## gaseous Si(SH)3, name: tris(sulfanyl)silicon
r2SCAN-D4//ωB97X-D3(BJ) results
remark: not checked against measurements
IP_vert: 7.72 eV
adiabatic ionisation potential (AIP): 6.77 eV
vertical electron affinity: 1.22 eV
adiabatic electron affinity (EA_a): 2.07 eV
anion vertical detachment energy: 2.90 eV

## α-cristobalite SiO2(101) with 4.9 single silanols per nm², band of the Si-O stretch of OH bonded to Si (mixed with the motion of the slab's own bonds; 2 modes per cell) at the reacting site after the step O-MoCl4* + H2O → O-MoCl3(OH)* + HCl (earlier: MoCl5 binds at O-H and loses Cl as HCl), 1.6 nm² cell
DFT (PBEsol) results
remark: such values missed their lab check in r2SCAN+rVV10; the product may have lower forms
mean harmonic wavenumber weighted by IR intensity: 905 cm⁻¹